{"compound": "CoSi2 (cobalt disilicide)", "space_group": "Fm-3m, cubic", "system": "migration of the Ar interstitial, stable configuration: substitutional Ar on the Co sublattice plus the ejected Co atom", "method": "r2SCAN", "remark": "not checked against measurements; the small cell strains the saddle, raising its energy; an unconverged hop may be higher; a lower path may have been missed", "3D migration energy barrier E_m without zero-point correction [eV]": 3.08, "zero-point-corrected energy barrier to three-dimensional migration [eV]": 3.07}
{"compound": "Ti", "space_group": "P63/mmc", "system": "P migration by the interstitial mechanism", "method": "PBEsol on rescaled r2SCAN geometries", "remark": "not checked against measurements; reaching this path from the most stable site may cost more", "3D migration energy barrier E_m without zero-point correction [eV]": 0.79, "migration energy E_m for three-dimensional diffusion including r2SCAN ZPE [eV]": 0.76}